{"formula": "IrVO5", "sg": "C2/c", "xc": "r2SCAN+U", "total magnetic moment per atom [μ_B/atom]": 0.0}